Calculated properties

Within r2SCAN+rVV10, a surface O atom (bonded to Si, and to La of the adsorbate; accepting an H bond from O; 0.3 Å below the adsorbate-free surface's top heavy atom; one of 2 alike) beside the adsorbed product of the step La-O-H* + Hf(NMe2)4 → La-O-Hf(NMe2)3* + HNMe2 (earlier: LaCp3 binds at O-H and loses Cp as CpH, then H2O replaces the grafted group's Cp with OH, releasing CpH (twice)) on low-cristobalite SiO2 (101) facet terminated by single silanols at 4.9/nm² (0.61 nm⁻² coverage) (remark: the product may have lower forms) is found to have an O-Si bond distance of 1.59 Å, an O–La bond length to the adsorbate of 2.40 Å and a d(H···A) of the H-bond accepted from O of 1.72 Å.